First-principles data

Formula & Space group & System & Theory & Remark & Result \\
\hline
organosilicate glass (SiCOH) with one methyl group to each Si (modelled as Si22C22O33H66) & - & one NO molecule, at one cell's lowest site, centred 2.16 Å from the nearest atom of the undisturbed glass, closest contact N to H 2.45 Å & PBE0-D3(BJ) on r²SCAN+rVV10 geometries & not checked against measurements; the glass is a bond-switching model; the search can miss sites where the gas takes an electron or reacts & insertion energy (from the gas phase, negative when bound) -0.17 eV \\
Mo3Al & Pm-3n & Sn on Mo's site, rich limits set by the pure elements or spontaneous vacancies, ignoring other compounds & r²SCAN & not checked against measurements & dissolution energy of Sn from bulk Sn (Mo-rich) 2.18 eV; dissolution energy of Sn from bulk Sn (Al-rich) 1.84 eV \\